Formula, Space group, Case, Method, Remark, Surface energy per unit area [J/m2]
tetragonal ScAg4 (110), #87, t_film = 9.2 Å, PBEsol, -, 1.46
orthorhombic YNi2Zn (001), #51, t_film = 6.5 Å, PET-OMat-S (machine-learned potential), -, 0.80
Zr2Ta2WC5, C2/m, "(100) surface, 4.6 Å film", PET-MAD-S 1.6 (machine-learned potential), -, 3.76
orthorhombic VNbO4 (010), #60, t_film = 5.7 Å, PET-OMat-S (machine-learned potential), -, 0.84
trigonal MgSnCoF6 (11-20), #149, t_film = 8.0 Å, r2SCAN+rVV10, doubtful: it includes the strain energy of another functional's geometry, 0.54
Sc4Pt2AuAg, R-3m, "(11-20) surface, 11.7 Å film", HSE06, doubtful: it includes the strain energy of another functional's geometry, 1.22
orthorhombic sodium iron trifluoride (NaFeF3), #62, "(001) facet, t_film = 8.1 Å", HISS, doubtful: it includes the strain energy of another functional's geometry, 0.50
rhombohedral Sc4PdCu2Ga (10-10), #166, t_film = 6.6 Å, HISS, doubtful: it includes the strain energy of another functional's geometry, 1.54
trigonal Rb2LiTiCl6 (10-10), #164, t_film = 6.0 Å, PBEsol+SOC, doubtful: it includes the strain energy of another functional's geometry, 0.11
Sr2AuN, R3m, "(11-20) surface, 7.6 Å film", PET-OMat-S (machine-learned potential), doubtful, 0.50
rhombohedral Ti6Co7 (10-11), #166, t_film = 12.1 Å, MACE-MPA-0 (machine-learned potential), -, 2.30
rhombohedral LaYPS (11-20), #160, t_film = 6.1 Å, PBEsol, -, 1.36
Ti4Ga5Sn, P4/m, "(110) surface, 13.4 Å film", HSE06, doubtful: it includes the strain energy of another functional's geometry, 2.02
cubic TiIrZnGa (110), #216, t_film = 8.6 Å, WC, doubtful: it includes the strain energy of another functional's geometry, 1.70
orthorhombic In2Ga3AsSb4 (100), #44, t_film = 4.4 Å, HSE03, doubtful: it includes the strain energy of another functional's geometry, 0.37
monoclinic LuBiO4 (010), #15, t_film = 5.5 Å, PBEsol+D3(BJ), doubtful: it includes the strain energy of another functional's geometry, 1.85
trigonal Na2ThF6 (11-20), #162, t_film = 5.6 Å, HSE06, -, 0.32
Ta3Al2, P4/mbm, "(100) surface, 13.8 Å film", LDA, doubtful: it includes the strain energy of another functional's geometry, 2.93
tetragonal Ba4MgIn (110), #123, t_film = 9.0 Å, PBEsol, -, 0.43
tetragonal FeNi5 (110), #123, t_film = 6.9 Å, MACE-MPA-0 (machine-learned potential), -, 2.81
tetragonal Be2SnGeP4 (100), #82, t_film = 13.2 Å, r2SCAN, "doubtful: the cells may differ in a second way, such as a distortion that only some of them made, so their differences needn't come from the stated change", 1.13
monoclinic RbLiCdS2 (010), #12, t_film = 8.4 Å, r2SCAN, -, 0.44
tetragonal ZrNi5Al4 (110), #123, t_film = 6.1 Å, HSE06, doubtful: it includes the strain energy of another functional's geometry, 1.63
cubic MgRhCuSn (110), #216, t_film = 8.9 Å, vdW-DF-cx, doubtful: it includes the strain energy of another functional's geometry, 1.26